Computed values

formula; space group; system; theory; energy of cleavage [J m-2]
Sn3GeS4Se4; Pm; sheet, 1 layer; HSE06+D3; 0.22